Computed values

Sr-Ir-Co compound SrIrCo (space group No. 74)
functional: PBEsol
longitudinal speed of sound in a polycrystal: 3.920 km/s
transverse speed of sound in a polycrystal: 1.808 km/s
elastic Debye temperature: 233.9 K

Rb2PdH6 (rubidium palladium hydride) (space group No. 225)
functional: SOGGA
bulk modulus: 15 GPa

Co-Pt-Cu compound Co3Pt4Cu5 (space group No. 156), -1.5% [11-20] uniaxial strain
functional: PBEsol
net moment: 0.5 μB/atom

PbRh2S6 (lead rhodium sulfide) (space group No. 162)
functional: LDA
density of states within about 0.2 eV of the Fermi level: 0.556 states/eV per atom